Computed values

Crystal, System, Functional, Remark, Transition-state energy relative to the separated reactants [eV]
"Co native oxide surface model: wurtzite CoO(0001), 5.7 OH/nm², all bridging", "reaction [C4H9O3P]* + Hf(NMe2)4 → NMe2* + [C4H9O3P]Hf(NMe2)3* (Hf(NMe2)4 = tetrakis(dimethylamido)hafnium) at a full inhibitor layer of butylphosphonic acid (bound by BuPO3H2 → PC4H10O3* + H*; 2.8 per nm²), less one molecule per cell,, cell footprint 1.40 nm²", r2SCAN+rVV10, "not checked against measurements; from a constrained structure, not a true saddle", -0.26